Calculated properties

Formula & Case & Method & Remark & Zn 1s XPS binding energy shift (initial-state approximation) referenced to the mean of all Zn sites in the defect-free film [eV] & Initial-state Zn 1s core-level binding energy shift relative to the same atom in the defect-free structure [eV] \\
\hline
amorphous InGaZnO4 of low density (5.53 g/cm³) & Zn atom (bonded to 4 O; 2.50 Å from the defect) at an O vacancy (charge 0; the missing O was bonded to 1 Ga and 2 Zn; nearest metals Zn at 1.7 Å, Ga at 1.9 Å, Zn at 2.5 Å, Zn at 3.3 Å and Ga at 3.8 Å) & DFT-r2SCAN & not checked against measurements; a learned potential made the glass; it may ionize in a larger cell; with the core hole its sign may differ & 0.12 & 0.49 \\